Computed values

compound; space group; method; remark; E_onset (direct absorption, α = 1/μm) [eV]; calculated onset energy in excess of the band gap Eg [eV]; E_onset (direct absorption, α = 10/μm) [eV]; direct-transition absorption coefficient α(589 nm) [per μm]; ideal solar cell efficiency η (thickness L = 0.5 μm, direct absorption) [%]
orthorhombic RbGdHgS3; Cmcm; r²SCAN+rVV10 shifted to the HSE06 gap; -; 2.97; 0.04; 3.72; 0.00; 4.8
monoclinic Cs3LiTh2S6; C2/m; r²SCAN+rVV10 shifted to the HSE06 gap; -; 3.79; 0.20; 4.01; 0.00; 0.4
Mn13Al4Sb2Si2O28; C2/m; r²SCAN+U shifted to the HSE06 gap; -; 3.81; 0.93; 5.55; 0.00; 0.8
trigonal Cs3YTa2O8; P-3m1; r²SCAN shifted to the HSE06 gap; -; 6.27; 0.24; 6.76; 0.00; 0.0
C12H8Br2N4Ni; Pnnm; r²SCAN+rVV10 shifted to the HSE06 gap; -; 3.06; 0.37; 4.28; 0.00; 3.1
monoclinic Ba2CaNpO6; P21/c; r²SCAN shifted to the HSE06 gap; -; 5.22; 1.00; 5.31; 0.00; 0.0
C4H13NO6P2Zn; P-1; r²SCAN+rVV10 shifted to the HSE06 gap; -; 7.08; 0.17; 7.94; 0.00; 0.0
rhombohedral Ca4MgSe5; R-3m; r²SCAN+rVV10 shifted to the HSE06 gap; -; 3.97; 0.97; 4.15; 0.00; 0.0
monoclinic V2P2O7; C2/m; r²SCAN+U shifted to the HSE06 gap; -; 4.60; 0.32; 5.79; 0.00; 0.0
monoclinic KNdSiSe4; P21; r²SCAN+rVV10 shifted to the HSE06 gap; 4f levels left out; 3.22; 0.27; 3.69; 0.00; 2.6
monoclinic SrCm2F8; C2/m; r²SCAN shifted to the HSE06 gap; -; 7.13; 0.12; 7.50; 0.00; 0.0
rhombohedral BaNi2(AsO4)2; R-3; r²SCAN+U shifted to the HSE06 gap; -; 5.44; 0.55; 5.66; 0.00; 0.0
monoclinic C7H6FNO4; C2/c; r²SCAN+rVV10 shifted to the HSE06 gap; -; 4.91; 0.10; 5.50; 0.00; 0.0
trigonal Rb2IrAgH6; P-3m1; r²SCAN shifted to the HSE06 gap; -; 4.29; 0.28; 4.34; 0.00; 0.0
triclinic C16H11BrO2; P-1; r²SCAN+rVV10 shifted to the HSE06 gap; -; 3.61; 0.09; 3.73; 0.00; 0.9
tetragonal Ba4Zr3TiO12; I4mm; r²SCAN shifted to the HSE06 gap; -; 4.43; 0.28; 4.88; 0.00; 0.0
monoclinic Nd3S2Cl5; P21/c; r²SCAN+rVV10 shifted to the HSE06 gap; 4f levels left out; 4.19; 0.00; 4.50; 0.00; 0.0
C18H10Ca2CuO14; P-1; r²SCAN+rVV10 shifted to the HSE06 gap; -; 4.19; 0.61; 4.94; 0.00; 0.5
PbZn(SeO4)2; R-3; r²SCAN shifted to the HSE06 gap+SOC; -; 5.25; 0.38; 5.44; 0.00; 0.0
triclinic C13H12CuN2O8; P-1; r²SCAN+rVV10 shifted to the HSE06 gap; -; 3.86; 0.01; 4.78; 0.00; 0.0
rhombohedral Cs3Zn2CoF9; R-3m; r²SCAN+U shifted to the HSE06 gap; -; 6.36; 1.68; 7.93; 0.00; 0.0
Li2SrCdCl6; C2/c; r²SCAN+rVV10 shifted to the HSE06 gap; -; 5.61; 0.06; 6.28; 0.00; 0.0
monoclinic K3LaNd2O6; C2/m; r²SCAN shifted to the HSE06 gap; 4f levels left out; 5.20; 0.05; 5.51; 0.00; 0.0
rhombohedral RbLi2BiCl6; R-3; r²SCAN+rVV10 shifted to the HSE06 gap; -; 4.81; 0.03; 4.98; 0.00; 0.0
trigonal BaCoIO6; P312; r²SCAN shifted to the HSE06 gap; -; 4.35; 0.21; 4.55; 0.00; 0.0
(C6H10N2)(ClO4)2; P-1; r²SCAN+rVV10 shifted to the HSE06 gap; -; 5.72; 0.01; 5.73; 0.00; 0.0
monoclinic Rb2ZrCl4F2; C2/m; r²SCAN+rVV10 shifted to the HSE06 gap; -; 5.31; 0.22; 5.39; 0.00; 0.0
GdErO2Br2; P4mm; r²SCAN+rVV10 shifted to the HSE06 gap; 4f levels left out; 5.63; 0.13; 6.00; 0.00; 0.0
trigonal Rb3Tm(BO3)2; P-3m1; r²SCAN shifted to the HSE06 gap; 4f levels left out; 5.41; 1.06; 7.76; 0.00; 0.0
NaGaUO5; C2/c; r²SCAN shifted to the HSE06 gap; -; 4.35; 0.48; 4.66; 0.00; 0.0
monoclinic Li5RuO5; C2/m; r²SCAN shifted to the HSE06 gap; -; 2.87; 0.09; 3.14; 0.00; 6.1
C26H32N8O6S2; P-1; r²SCAN+rVV10 shifted to the HSE06 gap; -; 3.63; 0.01; 4.31; 0.00; 0.6